Simulation summary

Compound & Symmetry & Method & Atomic volume [Å³ per atom] \\
\hline
BaZnOPo & P6$_3$mc & r2SCAN+rVV10 & 26.7 \\